Simulation summary

| Formula | System | Theory | Result |
|---|---|---|---|
| MoClF₅ + HCl → MoCl₂F₄ + HF TS (protolysis, gas phase) | singlet path | ωB97X-D3(BJ) | length of the breaking Mo–F bond 2.07 angstrom; Mayer bond order of the breaking Mo–F bond 0.53; length of the breaking H–Cl bond 1.46 angstrom; Mayer bond order of the breaking H–Cl bond 0.59; d(Mo–Cl) of the forming bond 2.68 angstrom; Mayer bond order of the forming Mo-Cl bond 0.64 |
| saddle point for the gas-phase MoOF₄ + SiH₂Cl₂ → MoO(SiHCl₂)F₃ + HF silylation reaction | singlet path | ωB97X-V | length of the breaking Mo–F bond 2.13 angstrom; Mayer bond order of the breaking Mo–F bond 0.40; length of the breaking H–Si bond 1.81 angstrom; Mayer bond order of the breaking H–Si bond 0.32; d(Mo–Si) of the forming bond 2.88 angstrom; Mayer bond order of the forming Mo-Si bond 0.56 |
| product complex (PC) for the ligand exchange MoF₅(g) + SiH(CH₃)₃(g) → MoHF₄(g) + SiF(CH₃)₃(g) | doublet | ωB97X-D3(BJ) | scissile Mo–F bond distance 2.32 angstrom; MBO of the Mo–F bond that breaks in the reaction 0.20; scissile Si–H bond distance 3.36 angstrom; MBO of the Si–H bond that breaks in the reaction 0.00; Mo-H internuclear distance for the bond formed in going from reactants to products 1.66 angstrom; Mayer bond order (MBO) of the Mo–H bond created during the reaction 0.96 |